DFT results

[ωB97M-V//ωB97X-D3(BJ)] the gas-phase dissociation NbOCl3⁻ → NbOCl2 + Cl⁻ (remark: not checked against measurements): dissociation energy D_0 = 3.14 eV
[ωB97M-V//ωB97X-D3(BJ)] H loss from MnH(CO)3⁺ to give Mn(CO)3⁺ in the gas phase (remark: not checked against measurements; a ground state's spin is unsure): dissociation energy D_0 = 2.11 eV
[ωB97M-V//ωB97X-D3(BJ)] gas-phase H-loss channel C2H5Br⁻ → CH3CHBr⁻ + H (parent anion made up of loosely bound fragments), parent molecule: bromoethane (remark: not checked against measurements): dissociation energy D_0 = 3.94 eV
[ωB97M-V//ωB97X-D3(BJ)] gas-phase dissociation GaMe2(hfac)⁻ → GaMe(hfac)⁻ + CH3, hfac: hexafluoroacetylacetonato (remark: not checked against measurements; a ground state's spin is unsure): dissociation energy D_0 = 3.34 eV
[ωB97M-V//ωB97X-D3(BJ)] the gas-phase dissociation SbO2Cl⁻ → SbO2 + Cl⁻ (remark: not checked against measurements): dissociation energy D_0 = 2.34 eV
[ωB97M-V//ωB97X-D3(BJ)] gas-phase dissociation Mo(iPrCp)2H2⁺ → Mo(iPrCp)2H + H⁺ (remark: not checked against measurements): dissociation energy D_0 = 10.30 eV
[ωB97M-V//ωB97X-D3(BJ)] the gas-phase dissociation RuF2(CO)⁺ → RuF(CO) + F⁺ (remark: not checked against measurements): dissociation energy D_0 = 12.41 eV
[ωB97M-V//ωB97X-D3(BJ)] the gas-phase dissociation Si(SiH3)Cl2⁺ → SiCl2⁺ + SiH3 (remark: not checked against measurements): dissociation energy D_0 = 3.88 eV
[ωB97M-V//ωB97X-D3(BJ)] the gas-phase dissociation NiCp2⁻ (rearranged) → NiCp + Cp⁻ (remark: not checked against measurements): dissociation energy D_0 = 2.23 eV
[ωB97M-V//ωB97X-D3(BJ)] dissociation of HfF(OH)2⁻ into Hf(OH)2⁻ and F in the gas phase (remark: not checked against measurements): dissociation energy D_0 = 7.14 eV
[ωB97M-V//ωB97X-D3(BJ)] I loss from SnClI2⁺ to give SnClI⁺ in the gas phase (remark: not checked against measurements): dissociation energy D_0 = 2.02 eV
[ωB97M-V//ωB97X-D3(BJ)] the gas-phase dissociation V(O)H2⁻ → V(O)H⁻ + H (remark: not checked against measurements): dissociation energy D_0 = 3.21 eV
[ωB97M-V//ωB97X-D3(BJ)] breakup of the free negative ion BHI2⁻ into BHI and I⁻ fragments (remark: not checked against measurements): dissociation energy D_0 = 1.52 eV
[ωB97M-V//ωB97X-D3(BJ)] the gas-phase dissociation WCl3Br⁺ → WCl3 + Br⁺ (remark: not checked against measurements): dissociation energy D_0 = 6.63 eV
[ωB97M-V//ωB97X-D3(BJ)] gas-phase dissociation GeCl3(acac)⁻ → GeCl2(acac) + Cl⁻, acac: acetylacetonato (remark: not checked against measurements): dissociation energy D_0 = 1.27 eV
[ωB97M-V//ωB97X-D3(BJ)] anion fragmentation (SiH(OH)2⁻ → SiH(OH) + OH⁻, gas phase) (remark: not checked against measurements): dissociation energy D_0 = 3.30 eV